Compound, Space group, Case, Method, Remark, Average electron effective mass [m₀], expt.
trigonal F6S2SiZn3, P-3m1, -, MS0, -, 0.48, -
tetragonal AgCa2CuF2S2, P-4m2, fixed Sr2AgCuS2F2 cell, AM05, -, 0.29, -
rhombohedral C3H12AlN, R3m, "(11-20) biaxial strain, ε_∥ = +3.6%, ε_⊥ = 0", r²SCAN, -, 1.59, -
C6H14As4O4Te2, P-1, -, HSE06+D3(BJ), -, 1.02, -
cinnabar-type mercuric selenide, -, at 0.5 GPa, rev-vdW-DF2, -, 1.34, HgSe (F-43m) at ambient pressure: electron mass 0.03 m_e (density-of-states)
MgCu2F12, P-4m2, at 0.5 GPa, rev-vdW-DF2, doubtful: the gap is so narrow that the bands may be inverted, 0.73, -
BaLa2O4, Cmcm, -, r²SCAN, -, 0.74, -
CaZn5O6, P3m1, -, GGA-PBEsol, -, 0.20, -
tetragonal AgCaFTe, P4/nmm, under uniaxial strain of -1% in the [001] direction, r²SCAN, -, 0.26, -
trigonal PtS6Sn2, P-3m1, -, TASK, -, 0.49, -
triclinic C7H5NO5, P-1, (100) in-plane biaxial strain of +1.6%, rVV10, doubtful, 3.60, -
As2Se3, Pnma, -, LDA (VWN), -, 0.29, As2Se3 (phase not stated): electron mass 0.36 m_e
triclinic C6H12N2S4, P-1, at 1 GPa, mTASK, doubtful, 0.64, -
monoclinic C24H16, P2_1, at 4 GPa, r2SCAN+D3(BJ), -, 1.70, -
rhombohedral Ag2I6Te, R-3, -, rVV10, doubtful, 0.79, -
AgCdPS4, I-4, on the lattice of NaCdPS4, TPSS, -, 0.25, -
Mg2Mn2S3Se, Cm, +2% uniaxial strain along [001], r²SCAN, -, 1.36, -
trigonal disodium hexafluorozirconate, P-31m, -, LDA+U, doubtful, 5.52, -
RaMnTeO6, P312, at 2 GPa, AK13, doubtful, 1.35, -
hexagonal zinc telluride, P6_422, (11-20) in-plane biaxial strain of -2.4%, HSE, -, 0.09, unstrained ZnTe (F-43m): electron mass 0.12 m_e (average weighted mass)
C10H14O4Pt, P-1, at 4 GPa, rev-vdW-DF2, -, 2.08, -
trigonal P2Pb3Se6, P-3, under uniaxial strain of -1% in the [1-100] direction, r²SCAN, -, 0.42, -
triclinic As2Mg2PSbSi2, P1, -, r²SCAN, -, 0.40, -
orthorhombic BiMoN3, Ama2, under uniaxial strain of -1% in the [100] direction, GGA-PBEsol, -, 0.42, -